First-principles data

1. Ge2AsP, sheet, +4.5% biaxial strain in its plane: GGA-PBE (remark: doubtful) valence band maximum below the vacuum level 5.3 eV
2. BiSbTe3, sheet, +1.5% in-plane uniaxial strain perpendicular to the shortest lattice vector: HSE06@PBE valence band maximum below the vacuum level 5.3 eV
3. Cl2Mn, sheet: HSE valence band maximum below the vacuum level 7.8 eV
4. GeSb4SnTe8, sheet: GGA-PBEsol valence band maximum below the vacuum level 4.7 eV